First-principles data

Ge2Si3 in C2/m, -1.2% biaxial strain in the (001) plane; PET-OMAD-S (machine-learned potential); energy difference ΔE with respect to the unstrained lattice 2.596 meV/atom; average in-plane normal stress (+ tensile, − compressive) -1.676 GPa
TaNbO5 in Pm, -2% biaxial strain in the (001) plane; PBEsol; energy difference ΔE with respect to the unstrained lattice 13.96 meV/atom; average in-plane normal stress (+ tensile, − compressive) -7.104 GPa
HfLa2O6Pb in R-3, (0001) in-plane biaxial strain of +1.5%; PBE; energy difference ΔE with respect to the unstrained lattice 5.650 meV/atom; average in-plane normal stress (+ tensile, − compressive) 3.797 GPa
TaSbO5 in Pm, +1.2% uniaxial strain along [010]; MACE-MPA-0 (machine-learned potential) (remark: doubtful); energy difference ΔE with respect to the unstrained lattice 3.684 meV/atom; applied uniaxial stress (σ > 0 for tension) 6.763 GPa
Cu2InO4Sc in C2/m, uniaxial strain ∥ [001]: +3%; SevenNet-l3i5 (machine-learned potential); energy difference ΔE with respect to the unstrained lattice 4.232 meV/atom; applied uniaxial stress (σ > 0 for tension) 3.330 GPa
GeO4Ti in Cmmm, (010) in-plane biaxial strain of +1%; PET-OMAD-S (machine-learned potential); energy difference ΔE with respect to the unstrained lattice 3.674 meV/atom; average in-plane normal stress (+ tensile, − compressive) 5.912 GPa
antifluorite Na2O, uniaxial strain ∥ [111]: +2.4%; PBE; energy difference ΔE with respect to the unstrained lattice 1.417 meV/atom; applied uniaxial stress (σ > 0 for tension) 1.343 GPa
GaIn2Se3, atomically thin sheet, uniaxial ε = -0.5% along the shortest lattice translation; MACE-MPA-0 (machine-learned potential); energy difference ΔE with respect to the unstrained lattice 0.146 meV/atom; uniaxial stress as force per unit width (positive for tension) -0.269 N/m
CoFe2MnNi8 in Pmm2, (010) in-plane biaxial strain of +1.6%; MEAM (force field); energy difference ΔE with respect to the unstrained lattice 4.482 meV/atom; average in-plane normal stress (+ tensile, − compressive) 3.901 GPa
O3SnSr in R-3, uniaxial strain ∥ [0001]: -3%; MACE-MPA-0 (machine-learned potential); energy difference ΔE with respect to the unstrained lattice 5.319 meV/atom; applied uniaxial stress (σ > 0 for tension) -3.734 GPa
double perovskite Ba2O6WZn, uniaxial strain ∥ [110]: -2.4%; PBEsol; energy difference ΔE with respect to the unstrained lattice 4.559 meV/atom; applied uniaxial stress (σ > 0 for tension) -4.527 GPa
CdGeI4 in Pm, uniaxial strain ∥ [010]: -1.5%; PBE+D3(BJ); energy difference ΔE with respect to the unstrained lattice 0.929 meV/atom; applied uniaxial stress (σ > 0 for tension) -0.561 GPa
S2SeZn3 in P3m1, (0001) in-plane biaxial strain of -1.5%; PBE+D3(BJ); energy difference ΔE with respect to the unstrained lattice 3.658 meV/atom; average in-plane normal stress (+ tensile, − compressive) -2.033 GPa
MoSb2 in Pnnm, +1.6% biaxial strain in the (001) plane, other dimensions held; PET-OMat-S (machine-learned potential); energy difference ΔE with respect to the unstrained lattice 6.107 meV/atom; average in-plane normal stress (+ tensile, − compressive) 2.232 GPa
Pb8Se7Te in C2/m, (100) in-plane biaxial strain of +1%; PBEsol; energy difference ΔE with respect to the unstrained lattice 1.197 meV/atom; average in-plane normal stress (+ tensile, − compressive) 0.685 GPa
AgLaO7Ta2 in I-4m2, uniaxial strain ∥ [110]: -2%; PBEsol; energy difference ΔE with respect to the unstrained lattice 2.955 meV/atom; applied uniaxial stress (σ > 0 for tension) -3.243 GPa
PbSe5Sn4 in I4/mmm, uniaxial strain ∥ [100]: +0.75%; vdW-DF-C09; energy difference ΔE with respect to the unstrained lattice 0.220 meV/atom; applied uniaxial stress (σ > 0 for tension) 0.420 GPa
Au2Ag7Sn3 in Amm2, +1.2% shear strain between [010] and [100]; PET-OMAD-S (machine-learned potential); energy difference ΔE with respect to the unstrained lattice 0.054 meV/atom; τ 0.118 GPa
MnNi6Pt in Fm-3m, uniaxial strain ∥ [001]: -0.75%; SevenNet-l3i5 (machine-learned potential); energy difference ΔE with respect to the unstrained lattice 0.232 meV/atom; applied uniaxial stress (σ > 0 for tension) -0.843 GPa
La4BiSb3 in Pm-3m, -2.25% uniaxial strain along [001]; r2SCAN+SOC; energy difference ΔE with respect to the unstrained lattice 7.484 meV/atom; applied uniaxial stress (σ > 0 for tension) -3.188 GPa
CdHgS2 in P3m1, (0001) in-plane biaxial strain of +1.5%; PET-OMAD-S (machine-learned potential); energy difference ΔE with respect to the unstrained lattice 3.243 meV/atom; average in-plane normal stress (+ tensile, − compressive) 1.385 GPa
AlNbTe4 in I222, applied [010]–[001] shear of +4.5%; rev-vdW-DF2; energy difference ΔE with respect to the unstrained lattice 1.845 meV/atom; τ 0.379 GPa
SeTeW, atomically thin sheet, ε_biax = +2% in plane; MS2; energy difference ΔE with respect to the unstrained lattice 10.35 meV/atom; average in-plane stress (tensile positive) 2.464 N/m
Cd2SSe in R3m, ε_biax = +3% in the (0001) plane, all other strains zero; PET-OMAD-S (machine-learned potential); energy difference ΔE with respect to the unstrained lattice 17.51 meV/atom; average in-plane normal stress (+ tensile, − compressive) 3.334 GPa